Crystal; Case; Theory; Remark; Result
Ta_6 cluster supported on bare rutile TiO₂(110); most stable cluster geometry obtained, surface reaction not included; rev-vdW-DF2; "the same calculation in r2SCAN+rVV10 missed its lab check; rests on an intact structure that is metastable against reacting with the surface; a cluster reacted with the surface in this method; depends on the slab's thickness"; "energy per atom above the bulk-metal reference 1.48 eV; average binding energy per atom of the supported cluster, free-atom reference (positive = bound) 6.77 eV; binding energy relative to separate adsorbed clusters of 4 and 2 atoms (positive if bound) 0.65 eV; binding energy relative to separate adsorbed clusters of 3 and 3 atoms (positive if bound) 2.74 eV"
a 5-atom Ir cluster on bare monoclinic WO3(001); lowest form found, unreacted with the surface; rev-vdW-DF2; the same calculation in r2SCAN+rVV10 missed its lab check; "energy per atom above the bulk-metal reference 2.33 eV; average binding energy per atom of the supported cluster, free-atom reference (positive = bound) 5.38 eV; binding energy relative to separate adsorbed clusters of 3 and 2 atoms (positive if bound) 3.86 eV"
SiO₂(101)-supported Co_2 (α-cristobalite phase, 2.4 –OSiMe3 and 2.4 –OH per nm² of surface); most stable cluster geometry obtained, surface reaction not included; PBEsol; "the same calculation in r2SCAN+rVV10 missed its lab check; an atom lies within the surface; rests on an intact structure that is metastable against reacting with the surface"; "energy per atom above the bulk-metal reference 3.64 eV; average binding energy per atom of the supported cluster, free-atom reference (positive = bound) 2.18 eV"